When Ni3O6Te [R3] is calculated with GGA-PBEsol (remark: doubtful: the gap is so narrow that the bands may be inverted), the harmonic mean of the directional hole effective masses is 2.550 m₀.